DFT results

crystal, system, theory, remark, distance from F to the nearest surface Al atom [Å], maximum bond length r_max(F–Al_surf) [Å], z coordinate relative to the highest non-hydrogen atom of the slab without adsorbate [Å]
clean Al(111) surface, "F atom (bonded to 2 Al of the surface) of the adsorbed product of the step MoF6 → MoF5* + F*, surface concentration Γ = 0.91 nm⁻²", r²SCAN+rVV10, the product may have lower forms, 1.82, 1.90, 1.4